Calculated properties

| compound | space group | theory | computed bandgap energy [eV] |
|---|---|---|---|
| Li₄O₄Si | Cmcm, #63 | HSE06 hybrid DFT | 7.35 |
| Cu₂Gd₄O | I4/mmm, #139 | r2SCAN meta-GGA | 0.00 |
| LiMgO₆ScTe | R3, #146 | HSE06 hybrid DFT | 5.45 |
| Ag8Mn7TeF48 | P1 | r2SCAN+U | 0.00 |
| MgBe2Te2Se | P3m1 | HSE06 hybrid DFT | 2.80 |
| NaO₄Sr₃Tl | R3̄m, #166 | HSE06 hybrid DFT | 2.81 |
| AgCuGeS₄Sr | I4̄, #82 | HSE06 hybrid DFT | 1.86 |
| GdLa₃O₂₄W₆ | C2, #5 | HSE06 hybrid DFT | 4.95 |
| Ba5PtTi24O54 | Pmm2 | HSE06 hybrid DFT | 3.29 |
| CaPSY | Pmmn, #59 | HSE06 hybrid DFT | 1.02 |
| Al₂Li₂O₁₆TeW₃ | P2, #3 | DD-r2SCANH with spin-orbit coupling | 4.87 |
| BBa₁₁KMn₂₃P₂₄ | Cm, #8 | r2SCANh | 1.01 |